First-principles data

1. MnBe2B2 (C2/m), (31-1) surface plane: r2SCAN meta-GGA WF 4.29 eV
2. Li2PtGe (F-43m): r2SCAN meta-GGA incompressibility 99 GPa
3. IrPS (P213): r2SCAN meta-GGA calculated density 9.31 g/cc, E_compound − E_competing phases 14 meV/atom, E_coh per atom 5.36 eV/atom [experiment: IrPS (pyrite type): density 9.4 g/cm³ (298 K, X-ray density)]
4. Gd2CuTiO6 (P-1): r²SCAN+U calculated density 7.45 g/cc
5. Be2Ga4Sn2GeO14 (P1): HSE06 hybrid DFT atomic volume 9.8 A^3/atom
6. KSiB3 (R-3m): r²SCAN+rVV10, harmonic r2SCAN wavenumber of the lowest Γ-point optical phonon (negative when imaginary) 172 cm⁻¹, r2SCAN wavenumber of the highest optical mode at Γ excluding the non-analytical term 1036 cm⁻¹, DFT (r2SCAN) frequency of the lowest-lying period-doubling lattice mode (imaginary taken as negative) 118 cm⁻¹, r2SCAN imaginary soft-mode frequency (most negative value, 0 if none) 0 cm⁻¹, maximum phonon frequency (r2SCAN) 1036 cm⁻¹, mean phonon wavenumber at the r²SCAN level 499 cm⁻¹
7. Na3VOS3 (R3m): the Bethe-Salpeter equation for an X-ray absorption spectrum (on r²SCAN's bands) Bethe–Salpeter O 1s photoabsorption cross section at the lowest-energy peak 2.52 Mb
8. HfW2O8 (C2/c): r²SCANh high-frequency dielectric constant ε_∞ 4.27, lowest zone-center optical phonon frequency 60 cm⁻¹, ω_max(Γ) with LO–TO splitting 1008 cm⁻¹
9. BaSr3Sc2Ga2O10 (P1): r2SCAN meta-GGA atomic volume 14.5 A^3/atom
10. Nd2Zn6PbGe2 (Amm2), (111) surface: r2SCAN meta-GGA specific surface energy 0.95 J/m2
11. Nb12SnGe3 (Fm-3): r2SCAN meta-GGA calculated density 8.63 g/cc, E_compound − E_competing phases 39 meV/atom, E_coh per atom 6.06 eV/atom, DOS at E_F 1.35 per eV per atom
12. KCdBr3 (R-3): r²SCAN+rVV10 net spin moment 0.00 μB per atom